Calculated properties

formula & symmetry & case & theory & result \\
\hline
ScRuPdGa & F-43m & (111) surface, ending in half a plane of Pd over Sc & r2SCAN meta-GGA & vacuum work function 3.48 eV \\
low cordierite Mg$_2$Al$_4$Si$_5$O$_{18}$ & - & point defect P$_{\mathrm{Si}}$, site 4a at 0 0 0.25, in the growth that favours it most & r2SCAN with HSE06 band edges & E$_{form}$ (E$_F$ at midgap) 0.34 eV \\
corundum-type Mg4Ta2O9 & P-3c1 & interstitial O & HSE06 hybrid DFT & charge-state transition level (+4/+2) referenced to the VBM 0.26 eV; charge-state transition level (+4/+2) under the CBM 5.78 eV; charge-state transition level (+2/+1) referenced to the VBM 0.75 eV; charge-state transition level (+2/+1) under the CBM 5.29 eV; charge-state transition level (+1/0) referenced to the VBM 0.94 eV; charge-state transition level (+1/0) under the CBM 5.10 eV \\
Ir4ZnB3 & Pmmm & (001) surface, ending in half a plane of Zn over Ir, B and Ir & r2SCAN meta-GGA & outward relaxation of surface Zn atoms relative to the slab center -0.28 Å \\